DFT results

r2SCAN meta-GGA run on Hf1 In2 Pd8 [No. 12] finished: mean interband ε2 from 800 to 2500 nm = 42
r2SCAN meta-GGA run on Ca2 Ga4 La1 [No. 71] finished: mean interband ε2 from 800 to 2500 nm = 21
r2SCAN meta-GGA run on Fe1 Ga1 Ta1 [No. 74] finished: mean interband ε2 from 800 to 2500 nm = 37
r2SCAN meta-GGA run on BaSrAuGeSi2 [Fmmm] finished: mean interband ε2 from 800 to 2500 nm = 16
r2SCAN meta-GGA run on Ba1 Ge2 [No. 164] finished: mean interband ε2 from 800 to 2500 nm = 14
r2SCAN meta-GGA run on LuFe2B2 [I4/mmm] finished: mean interband ε2 from 800 to 2500 nm = 31
r2SCAN meta-GGA run on Au4 Mg1 Zn2 [No. 139] finished: mean interband ε2 from 800 to 2500 nm = 42
r2SCAN meta-GGA run on Zr4ZnSb [P4/mcc] finished: mean interband ε2 from 800 to 2500 nm = 37
r2SCAN meta-GGA run on As4 Ba1 Pd8 [No. 87] finished: mean interband ε2 from 800 to 2500 nm = 40
r2SCAN meta-GGA run on Co1 Ge2 Ti2 [No. 12] finished: mean interband ε2 from 800 to 2500 nm = 36
r2SCAN meta-GGA run on Pt7 Si2 Y1 [No. 139] finished: mean interband ε2 from 800 to 2500 nm = 32
r2SCAN+rVV10 run on P2 Si1 Te3 Y6 [No. 12] finished: mean interband ε2 from 800 to 2500 nm = 1.9
r2SCAN+rVV10 run on As2 Pd1 Sn4 [No. 12] finished: mean interband ε2 from 800 to 2500 nm = 19
r2SCAN meta-GGA run on Ir2 Pt1 Sc4 [No. 166] finished: mean interband ε2 from 800 to 2500 nm = 21
r2SCAN meta-GGA run on Cu4 Sb2 Sr1 [No. 166] finished: mean interband ε2 from 800 to 2500 nm = 8.8
r2SCAN meta-GGA run on NiZn3 [I4/mmm] finished: mean interband ε2 from 800 to 2500 nm = 16